DFT results

Compound  Space group  Theory  Remark  Average volume per atom [A^3/atom]
intermetallic Hf2ZrIn3  Cmmm, #65  DFT (r2SCAN)  -  22
intermetallic Ca4Pd3Zn  Pmm2, #25  DFT (PBEsol)  -  23
intermetallic TaW3Mo4  P2/m, #10  DFT-LDA  -  15
intermetallic Ni2Co3Ru5  Amm2, #38  DFT (PBEsol)  -  12
MnFeCoSi  F-43m  PET-OMat-S (machine-learned potential)  -  11
BaSeAs2O8  C2/m, #12  hybrid DFT (HSE06)  -  15
copper ruthenium bromide (Cu2RuBr6)  R-3, #148  rev-vdW-DF2  -  24
ordered BeHg0.5Zn0.5Te1.25Se0.75  Cm, #8  DFT (PBEsol)  -  24
intermetallic TiNiCu2  P21/m, #11  SevenNet-0 (machine-learned potential)  doubtful: it relaxed to a cell whose proportions differ from the given one's by over 8%  12
potassium cadmium lead oxide (K2CdPbO4)  P2/m, #10  DFT (PBEsol)  -  15
Hf2S3Se  P21/m  r2SCAN+D3(BJ)  -  23
rubidium platinum hydride (Rb2PtH6)  Fm-3m, #225  DFT (PBEsol)  -  17